(100)-oriented orthorhombic K3H2F surface [Immm], 7.7 Å thick film / PBEsol / ionization potential: 3.47 eV
(010)-oriented monoclinic AgZnGaTe3 surface [Cm], 10.8 Å thick film / SCAN / ionization potential: 5.29 eV
SrCu2Se2 [P-3m1], (11-20) surface, 10.3 Å film / HISS / ionization potential: 4.61 eV
YSI, Se incorporated on the S sublattice in a sheet, 1 of 12 replaced / LDA / ionization potential: 6.78 eV
CdS [R3m], (11-20) surface, 6.2 Å film / r²SCAN / ionization potential: 6.25 eV; vs experiment: CdS (P63mc): ionisation energy = 7.21 eV
(010)-oriented monoclinic Al5NAs4 surface [Cm], 5.8 Å thick film / HSE06 / ionization potential: 5.74 eV
MgCd2SSe2 [P3m1], (11-20) surface, 9.7 Å film / HSE06 / ionization potential: 5.35 eV
MgHg2SSe2 [Cmc21], (010) surface, 10.9 Å film / PBEsol / ionization potential: 5.68 eV
AlSiO3, slab model of the (10-10) surface, approximately 8 Å thick, indexed in the ordered unit cell, with Te on the outermost O sites / optB88-vdW / ionization potential: 3.65 eV
monoclinic HfSSe [C2/c], 2D form, thickness of 2 layers / r2SCAN+D3(BJ) / ionization potential: 6.21 eV
(100)-oriented tetragonal MgZn3O4 surface [I4/mmm], 10.6 Å thick film / PBEsol / ionization potential: 4.87 eV
(10-10)-oriented α-uranium(VI) oxide surface [P-3m1], 16.3 Å thick film / rVV10+U / ionization potential: 7.54 eV
CdZn2STe2 [P3m1], (11-20) surface, 6.4 Å film / PBEsol+D3(BJ) / ionization potential: 5.51 eV
(11-20)-oriented rhombohedral CsCrSe2 surface [R-3m], 9.6 Å thick film / PBEsol / ionization potential: 3.01 eV
(100)-oriented tetragonal Mg5Se4Te surface [I-4m2], 8.6 Å thick film / HSE06 / ionization potential: 6.08 eV
(11-20)-oriented rhombohedral MgS2 surface [R-3m], 9.8 Å thick film / r²SCAN / ionization potential: 5.18 eV
(11-20)-oriented rhombohedral Cd3ZnS4 surface [R3m], 8.1 Å thick film / PBEsol / ionization potential: 6.03 eV
(11-20)-oriented rhombohedral BaSrPBr surface [R3m], 9.0 Å thick film / PBEsol / ionization potential: 3.24 eV
Ba2H3I [P-3m1], (11-20) surface, 11.1 Å film / HSE06 / ionization potential: 4.18 eV
(001)-oriented cubic CoPTe surface [P213], 5.8 Å thick film / mTASK / ionization potential: 4.62 eV
(100)-oriented monoclinic magnesium sesquicarbide surface [C2/m], 18.6 Å thick film / HSE06 / ionization potential: 4.37 eV
(010)-oriented monoclinic sodium nickelate surface [P21/c], 9.0 Å thick film / r²SCAN / ionization potential: 4.18 eV
(100)-oriented orthorhombic lithium metazirconate surface [Cmmm], 6.3 Å thick film / HSEsol / ionization potential: 5.40 eV
RbAgS3, slab model of the (001) surface, approximately 10 Å thick, indexed in the ordered unit cell, with O on the outermost S sites / sX-LDA / ionization potential: 4.66 eV
(010)-oriented monoclinic sodium cyanamide surface [C2/m], 19.8 Å thick film / r2SCAN+rVV10 / ionization potential: 4.53 eV
(100)-oriented orthorhombic Sr2HfS4 surface [Pbam], 7.3 Å thick film / optPBE-vdW / ionization potential: 5.01 eV
(110)-oriented monoclinic NiVO4 surface [C2/c], 4.5 Å thick film / r²SCAN / ionization potential: 7.21 eV
AlN [P42/mnm], (110) surface, 9.4 Å film / AM05 / ionization potential: 5.53 eV; vs experiment: AlN (P63mc): ionisation energy = 9.5 eV (air-exposed epitaxial film, unchanged after sputter and anneal, synchrotron ARUPS)
(110)-oriented tetragonal Al2AsBi surface [I-42d], 8.5 Å thick film / MS0 / ionization potential: 5.02 eV
CdSbO2Cl [P21/m], (010) surface, 10.0 Å film / HISS+SOC / ionization potential: 6.78 eV
(100)-oriented perovskite strontium hafnium sulfide surface [Pnma], 14.1 Å thick film / r²SCAN / ionization potential: 6.31 eV
(11-20)-oriented rhombohedral SrRhF6 surface [R-3m], 10.8 Å thick film / r²SCAN / ionization potential: 7.79 eV